Calculated properties

* CdHgS₂ (R3m): HSE06 hybrid DFT computed band gap Eg 1.12 eV
* CuGeF₅ (Immm): HSE06 hybrid DFT computed band gap Eg 1.54 eV
* C₁₆H₂₀BrN (P2₁): HSE06 hybrid DFT computed band gap Eg 4.47 eV
* Au₂PdLa₃ (Cmmm): r2SCAN meta-GGA computed band gap Eg 0.00 eV
* V₄ZnCu₃O₁₄ (P1): r2SCAN meta-GGA computed band gap Eg 1.31 eV
* DyTlSiS₄ (P2₁/m): r2SCAN+rVV10 (remark: 4f levels left out) computed band gap Eg 2.81 eV
* C₈H₁₈Cu₂I₂N₂ (P2₁/c): HSE06 hybrid DFT computed band gap Eg 4.05 eV
* Y2FeIrSi2 (P-4m2): r2SCAN meta-GGA computed band gap Eg 0.00 eV